Calculated properties

When hexavanadium tridecaoxide (Fmmm, orthorhombic) is calculated with r²SCAN, for the best-conducting or the mean polarisation (remark: above a zero of ε1 at 0.83 eV that is too damped to count), the energy of the lowest plasmon for the best-conducting or the mean polarisation is 10.18 eV.